DFT results

| Compound | Case | Functional | Remark | I$_{IR}$ per cell (E ⊥ surface) [km/mol] |
|---|---|---|---|---|
| OH-terminated α-cristobalite SiO$_2$(101) with 4.9 single Si-OH groups per nm² | band of the bend of OH bonded to Si (one mode per cell) at the reacting site before the step Mg-O-H* + Hf(NMe2)4 → Mg-O-Hf(NMe2)3* + HNMe2 (earlier: MgCp2 binds at O-H and loses Cp as CpH, then H2O replaces the grafted group's Cp with OH, releasing CpH), 1.6 nm² cell | DFT (PBEsol) | not checked against measurements; other bonds also changed, which the equation doesn't show | 31 |
| β-Si$_3$N$_4$(0001) with 6.0 NH$_2$/nm² and 6.0 NH/nm² | band of the C-C stretch of CH3 bonded to C (the 3rd highest in wavenumber of 3 such; 2 modes per cell) at the reacting site after the step N-H* + Mo(NtBu)2(NMe2)2 → N-Mo(NtBu)2(NMe2)* + HNMe2, 1.5 nm² cell | rev-vdW-DF2 | not checked against measurements; the product may have lower forms | 0.6 |
| otherwise H-covered Si(110) | band of the umbrella of CH3 bonded to Si (one mode per cell) at the reacting site after the step Ga(CH3)3(g) → Ga(CH3)2* + CH3* (at two bonded surface atoms (bare Si and bare Si)), 1.3 nm² cell | rev-vdW-DF2 | not checked against measurements; the product may have lower forms | 4.0 |
| InGaZnO$_4$ (amorphous, surface OH: 6.9 nm⁻²) | band of the bend of OH bonded to Ga and In (the higher in wavenumber of 2 such; one mode per cell) at the reacting site before the step O-AlCl2* + H2O → O-AlCl(OH)* + HCl (earlier: AlCl3 monomer binds at O-H and loses Cl as HCl), 1.2 nm² cell | r²SCAN+rVV10 | not checked against measurements; one small patch, and a learned potential made the glass | 5.6 |